First-principles data

Crystal & Space group & Functional & Bulk modulus [GPa] \\
\hline
monoclinic RhClIBr & C2 & optB88-vdW & 22 \\
Sc3InGa2N6 & P3m1 & PET-OMAD-S (machine-learned potential) & 197 \\
rhombohedral LuScSe2 & R-3m & PET-MAD-S 1.6 (machine-learned potential) & 86 \\
cubic Ba2NiSbO6 & Fm-3m & HSE & 155 \\